{"formula": "RuSi2", "sg": "I4/mmm", "xc": "SCAN", "mean density of states in a window of roughly ±0.2 eV centred on EF [states/eV per atom]": 0.558, "average band velocity magnitude at EF [10⁵ m/s]": 5.310}